wurtzite AlN with In on 33.3% of the cation sites, (0001) film at +1% biaxial strain, one quasi-random Al32In16N48 cell, uniform polarization reversal through the layered hexagonal structure by HSE06 on r²SCAN+rVV10 geometries => computed band gap (at the transition state) 2.90 eV
wurtzite AlN alloyed with Mg and Zr at 16.7% and 16.7% of the cation sites, respectively, stress-free, one quasi-random Al32Mg8Zr8N48 cell, single domain by r²SCAN+rVV10 (remark: not checked against measurements) => elastic constant C11 306 GPa, elastic constant C12 140 GPa, elastic constant C13 122 GPa, elastic constant C33 233 GPa, elastic constant C44 98 GPa
amorphous-phase HfF4, reaction Hf* + F* + H(Me2amd)(g) → Hf(Me2amd)* + HF(g) (Me2amd = N,N'-dimethylacetamidinate) at a top Hf atom (originally bonded to 6 F), 1.39 nm² cell by HSE06-D3(BJ)//r²SCAN+rVV10 (remark: not checked against measurements; one site of one small amorphous model) => reaction energy of the ligand's uptake -0.62 eV
Si(111) with one H bonded to every outermost Si atom, etch step H(g) → H (on the site's own Si), with the surface's Si-Si (the named bond) parted, which frees SiH2(OH)2 (the first reaction of H• near the Si-Si back bond of (*Si)SiH(OH)2), 1.15 nm² cell by r²SCAN+rVV10 (remark: its electronic state is in doubt) => zero-point correction to the reaction energy (from the separated reactants to the product) 0.21 eV
hydroxylated m-ZrO2(-111) surface (4.5 bridging OH/nm²), tetrakis(dimethylamido)hafnium adsorbed on a full inhibitor layer of ethanol (bound by EtOH + OH* → C2H5O* + H2O; 4.5 per nm²), less one molecule per cell,, 1.33 nm² cell by transition-state theory on ωB97M-V//r²SCAN+rVV10 (remark: not checked against measurements; with estimated vibrations) => Arrhenius activation energy of molecular desorption (250 °C) 1.32 eV, log10 of the rate constant of molecular desorption in s⁻¹ (150 °C) 7.0, log10 of the rate constant of molecular desorption in s⁻¹ (250 °C) 10.0, log10 of the rate constant of molecular desorption in s⁻¹ (350 °C) 12.0
decomposition of surface-bound Ru(CO)5 to Ru(CO)4* and CO* on Ru/Si-terminated CsCl-type RuSi (110) by r²SCAN+rVV10//rev-vdW-DF2 (remark: this method puts whole depositions too far uphill) => reaction energy (each species adsorbed separately) -1.78 eV
one Zn atom on a free-standing octahedral (1T) SnS2 monolayer missing one S atom from its upper face, at the transition state for passing through by r²SCAN+rVV10 => height above the sheet's mid-plane 0.43 Å, Bader charge of Zn 0.44 e, Hirshfeld moment of Zn 0.00 μB, net spin moment 0 μB, shortest Zn-S distance 2.32 Å, shortest Zn-Sn distance 2.48 Å
gas-phase dissociative electron attachment e⁻ + HfCpCl → HfCl + Cp⁻ by PBE0-D3(BJ)//ωB97X-D3(BJ) (remark: not checked against measurements; a ground state's spin is unsure) => thermochemical threshold energy at 0 K 2.96 eV
bare GaN(10-10), etch step *NH + HBr(g) → Br (on 1 Ga) + *NH-H (HBr splitting its H-Br bond; once the site has reacted with 1 HBr), 0.99 nm² cell by transition-state theory on RPBE//r²SCAN+rVV10 (remark: not checked against measurements) => log10 of the rate of crossing the barrier in s⁻¹ (from the gas at 1 Torr, per free site, 25 °C) -6.5, log10 of the rate of crossing the barrier in s⁻¹ (from the gas at 1 Torr, per free site, 250 °C) -2.5, log10 of the rate of crossing the barrier in s⁻¹ (from the gas at 1 Torr, per free site, 600 °C) -0.3
a-HfO2 slab with 6.7 surface OH per nm², reaction benzaldehyde → benzaldehyde* (bound by its C and its O), 1.19 nm² cell, gas at 10 Pa by transition-state theory on ωB97M-V//r²SCAN+rVV10 (remark: r2SCAN+rVV10 missed its lab check on sticking probabilities; one patch of a glass that a learned potential made; the product can fall back, so it assumes a further step that takes 1 s) => log10 of the net rate per site in s⁻¹, ignoring competing reactions (150 °C) -6.9, log10 of the net rate per site in s⁻¹, ignoring competing reactions (250 °C) -6.5, log10 of the net rate per site in s⁻¹, ignoring competing reactions (350 °C) -7.8, log10 of the net rate per site in s⁻¹, ignoring competing reactions (450 °C) -8.7
amorphous indium-zinc oxide (2:1 In:Zn), In atom (bonded to 5 O; 3.77 Å from the defect) at interstitial H (charge +1; as a hydroxyl; nearest metals Zn at 2.4 Å, In at 2.7 Å, In at 2.7 Å, Zn at 2.8 Å and In at 2.9 Å) by r2SCAN meta-GGA (remark: not checked against measurements; a learned potential made the glass; includes a lasting rearrangement of the glass; without the cell's charged background, about 0.2 eV higher per unit of positive charge; with the core hole its sign may differ) => initial-state In 1s binding-energy shift (relative to its element's mean in the defect-free film) 0.47 eV, initial-state In 1s binding-energy shift (relative to the same atom without the defect) -0.02 eV
CaIrSn2 in Cmcm, orthorhombic, r2SCAN structure, axes a < c < b by HSE06 + Boltzmann transport with a constant relaxation time (remark: the same calculation in r2SCAN missed its lab check on Hall coefficients for a constant mean free path) => ordinary weak-field Hall coefficient at 295 K (negative if electron-like) (field along a) 5.14 ×10⁻¹⁰ m³/C, ordinary weak-field Hall coefficient at 295 K (negative if electron-like) (field along b) 4.86 ×10⁻¹⁰ m³/C, ordinary weak-field Hall coefficient at 295 K (negative if electron-like) (field along c) 3.25 ×10⁻¹⁰ m³/C, ordinary weak-field Hall coefficient at 295 K (negative if electron-like) (averaged over directions) 4.42 ×10⁻¹⁰ m³/C
Al(C2H5)I adsorbate on Al3Ti(110), Al-terminated by rev-vdW-DF2 => Al-I bond length within the adsorbate 2.83 Å
gas-phase dissociation PhNHMe⁺ → C7H8N (SMILES C[N]c1ccccc1) + H⁺, parent molecule: N-methylaniline by ωB97M-V//ωB97X-D3(BJ) (remark: not checked against measurements) => dissociation energy at 0 K 9.92 eV
the reaction AlI* + H* → Al* + HI* on Al/Co-terminated CoAl(110) by rev-vdW-DF2 (remark: this method missed its lab check; no saddle, and the path may rise further; the top lies below the separated reactants or products) => energy of the proposed path's top above the separately adsorbed reactants 1.84 eV
the reaction Al(CH3)3Cl* → Al(CH3)3* + Cl* on Al/Ni-terminated NiAl(110) by optB88-vdW//rev-vdW-DF2 (remark: the same calculation in rev-vdW-DF2 missed its lab check; only an estimate, as no saddle converged) => activation barrier from the adsorbed reactant 0.25 eV
amorphous Si3N4 with 4.3 NH2 and 4.3 NH per nm², carrying the product of Mo(C6H6)2 → Mo(C6H6)* + C6H6, reaction Mo(C6H6)* + H2 → MoH(C6H6)* + H* (with that H on an atom that held the fragment, with further changes of bonds), 1.16 nm² cell by optB88-vdW//r²SCAN+rVV10 (remark: not checked against measurements; its edge-sharing tetrahedra may be unusually reactive; one patch of a glass that a learned potential made; other bonds change too; the precursor's own reaction is doubtful; the slab has a lower form) => reaction energy (from the separated reactants to the adsorbed products) -0.08 eV
supported Ti_4 cluster on bare TaC(100), lowest flat-lying form by r²SCAN+rVV10 (remark: its magnetic state differs between methods) => shortest Ti-Ti distance within the cluster 2.82 Å, shortest distance to a surface C atom 2.01 Å, net Bader charge on the cluster 2.50 e, net Hirshfeld spin moment on the cluster 5.2 μB, adhesion energy against the free cluster frozen in this shape (positive if bound) 12.96 eV
gaseous Al(NCO)2, name: bis(isocyanato)aluminium by PBE0-D3(BJ)//ωB97X-D3(BJ) (remark: not checked against measurements) => vertical ionization energy 8.75 eV, adiabatic ionization energy 7.70 eV, vertical electron affinity 1.74 eV, adiabatic electron affinity 2.26 eV, anion vertical detachment energy 2.83 eV
gaseous ReI2, name: rhenium diiodide by ωB97X-D3(BJ) => Re-I distance (center to ligand) 2.584 Å, I-Re-I angle 180 degrees
Sc substituting for Al paired with O substituting for N at the 180° domain wall on (21-30) in wurtzite AlN, an IDB* with a kink every 2½ cells, whose step moves those kinks, charge +1, defect at (0.333, 0.667, 0) and (0.333, 0.667, -0.5) of the non-polar parent's cell, one defect per 82 Å² of wall by PBEsol on r²SCAN+rVV10 geometries (remark: not checked against measurements; uncorrected for its images' field, which can attract the wall) => binding energy to the wall (positive if they attract) 0.104 eV, size of its energy difference between the two domains 0.261 eV
amorphous InGaZnO4, Zn atom (bonded to 5 O; to 4 O without the defect; 3.77 Å from the defect) at an O vacancy (charge +2; the missing O was bonded to 1 In, 1 Ga and 1 Zn; nearest metals In at 2.1 Å, Ga at 2.3 Å, Zn at 2.4 Å, In at 3.0 Å and In at 3.4 Å) by r2SCAN meta-GGA (remark: not checked against measurements; a learned potential made the glass; without the cell's charged background, about 0.2 eV higher per unit of positive charge; with the core hole its sign may differ) => initial-state Zn 1s binding-energy shift (relative to its element's mean in the defect-free film) 0.38 eV, initial-state Zn 1s binding-energy shift (relative to the same atom without the defect) -0.15 eV
2H-WS2 in P63/mmc, hexagonal, H in an interstitial position (H_i), 2H polytype, at the measured lattice, charge +1 by r2SCAN meta-GGA (remark: such values missed their lab check, which had only other elements) => initial-state W 4f binding-energy shift from the perfect crystal (mean over 3 atoms 1.9 Å from the defect's centre) 0.81 eV, initial-state S 2p binding-energy shift from the perfect crystal (mean over 6 atoms 2.4 Å from the defect's centre) 0.57 eV, initial-state W 4f binding-energy shift from the perfect crystal (mean over 3 atoms 3.7 Å from the defect's centre) 0.46 eV, initial-state S 2p binding-energy shift from the perfect crystal (mean over 3 atoms 4.0 Å from the defect's centre) 0.50 eV
(0001) surface of wurtzite CoO bearing 5.7 bridging OH groups per square nanometre, representing cobalt native oxide, reaction [C5H7O2]* + HfCl4 → Cl* + [C5H7O2]HfCl3* at a full inhibitor layer of acetylacetone (enol) (bound by Hacac + OH* → C5H7O2* + H2O; 2.8 per nm²), 1.40 nm² cell, gas at 10 Pa by transition-state theory on rev-vdW-DF2//r²SCAN+rVV10 (remark: not checked against measurements; from a constrained structure, not a true saddle; this method nearly closes the oxide's gap; with estimated vibrations) => Arrhenius activation energy of the reaction from the adsorbed state (250 °C) 0.69 eV, log10 of the rate constant of the reaction from the adsorbed state in s⁻¹ (250 °C) 6.4, log10 of the reaction probability per collision (250 °C) 0.0
Si nitride Si-N scission by H3PO4 (Si(OH)3-NH2 cluster, aqueous phase), 1 further explicit water, etchant at 1 mol/L, associative path by ωB97M-V/C-PCM//B3LYP-D4 (remark: this method missed its lab check) => Gibbs energy of the reactant complex relative to the separated reactants (25 °C) -10.7 kJ/mol, Gibbs energy of the first transition state relative to the separated reactants (Si-O forms, 25 °C) -1.7 kJ/mol, Gibbs energy of the intermediate relative to the separated reactants (adduct, 25 °C) -39.9 kJ/mol, Gibbs energy of the second transition state relative to the separated reactants (Si-N breaks and H transfer, 25 °C) -22.3 kJ/mol, Gibbs energy of the product complex relative to the separated reactants (25 °C) -78.5 kJ/mol
gaseous MoH, name: molybdenum monohydride by PBE0-D3(BJ)//ωB97X-D3(BJ) (remark: not checked against measurements) => vertical ionization energy 7.72 eV, adiabatic ionization energy 7.71 eV, vertical electron affinity 0.34 eV
Al2Ti in Cmmm, orthorhombic, interstitial Al (Al_i), Al-Al dumbbell on Al's site, oriented about ⟨100⟩, with the a axis shorter than b by r2SCAN meta-GGA => relaxation volume (96-site supercell) 23.1 Å³
SiH(NMe2)3 adsorbed on amorphous SiO2 with 4.1 OH per nm², coverage 0.69 per nm², intact by HSE06-D3//r²SCAN+rVV10 (remark: the same calculation in r2SCAN+rVV10 missed its lab check; one small patch, and a learned potential made the glass; the surface is metastable, as it has a lower form) => adsorption energy (negative if bound) -1.34 eV
hydrogen-terminated germanium (110) with one Ge-H bond per top-layer atom, etch step (*Ge)(*GeH)2GeF + HF(g) → (*Ge)(*GeH)GeF2 + *GeH2 (HF breaking the Ge-Ge chain bond), 1.36 nm² cell by HSE06-D3(BJ)//r²SCAN+rVV10 with a ωB97M-V cluster correction (remark: not checked against measurements) => adsorption energy before reaction (negative if bound) -0.41 eV, reaction energy (from the separated reactants to the product) 0.40 eV
a 3-atom Ru cluster on bare bixbyite In2O3(111), lowest form found, including any reaction with the surface by DFT (PBEsol) (remark: the same calculation in r2SCAN+rVV10 missed its lab check; it reacts with the surface, and a lower structure may well be missing) => binding energy per atom against isolated adatoms (positive if bound) 1.04 eV, energy per atom relative to the bulk metal 1.89 eV, binding energy per atom against free atoms (positive if bound) 5.88 eV
Cu at the Σ5 (310)[001] symmetric tilt grain boundary in fcc Rh, 1.09 solute atoms per nm² by r2SCAN meta-GGA (remark: this method missed its lab check) => segregation energy from its most stable site in bulk Rh (negative if bound) (most stable site) -0.17 eV
isolated neutral Be–Au atom pair, lowest electronic state found, the interaction energy over the bare nuclei's repulsion by scalar-relativistic r²SCAN (remark: not checked against measurements) => screening function (0.45 Å apart) 0.0694, screening function (0.5 Å apart) 0.0566, screening function (0.6 Å apart) 0.0388, screening function (0.7 Å apart) 0.0272, screening function (0.8 Å apart) 0.0190, screening function (0.9 Å apart) 0.0130